Simulation summary

Within r²SCAN, nickel impurity at the CSL Σ9 (221)[1$\bar{1}$0] symmetric tilt boundary in fcc rhodium (1 solute atom per 0.87 nm²) (remark: this method missed its lab check) is found to have an energy change on moving the solute from a substitutional site in bulk Rh to the most stable segregation site of -0.10 eV.